According to PBE0, the Ge_Se× defect in α-GeSe (Pnma) (32-atom supercell) has a theoretical largest gap near EF of 1.115 eV and a theoretical occupied-unoccupied gap of 1.115 eV. As measured, undoped GeSe (orthorhombic, Pnma) has a band gap of 1.1 eV (indirect).
According to MACE-MPA-0 (machine-learned potential), orthorhombic La1 N2 O1 Ta1(110) surface (Fmmm) (8.4 Å thin film) has a surface energy σ of 1.07 J m-2.
At the AM05 level, the Pb_Ti defect in a sheet of Cl3 Ti1 (1/8 substitution) shows an E_vac − EF of 5.24 eV.
At the SCAN level, scheelite-type ZrGeO₄(001) surface (10.5 Å thin film) shows an EA of 3.51 eV.
At the GGA-PBE level, the (001) surface of HfNbO4 (P21/c) (10.6 Å film) shows an ionization potential of 3.62 eV.
According to GGA-PBE, D019 MgCd₃(0001) surface (5.0 Å thin film) has a D(E) averaged from about 0.2 eV below to about 0.2 eV above EF of 0.331 states/eV per atom.
According to r²SCAN, the V_C× defect (site 5 of 5) in monoclinic C5 Hf1 Nb2 Ta2 (Cm) (30 atoms per supercell, pure elements as reference) has a formation energy E_f of 0.93 eV.
At the mBJ level, the Ge_B defect in rhombohedral Al5 B1 N6 (R3) (1/4 substitution) shows a theoretical largest gap near EF of 3.211 eV and a theoretical occupied-unoccupied gap of 0.915 eV.